Pb2FeNbO6 (I4/mmm, No. 139), point defect Tl(Pb), 1-in-6 replacement by BEEF-vdW (remark: not the ground state) -> density of states within about 0.4 eV of the Fermi energy 0.220 states/eV per atom, spin polarisation of the electronic states near the Fermi level -21.32 %, highest spin moment of any atom 3.968 μB
HfRuPtSi2(100) surface (I-4m2, No. 119), film 5.9 angstroms in thickness by r2SCAN+rVV10+SOC -> density of states within about 0.2 eV of the Fermi energy 0.661 states/eV per atom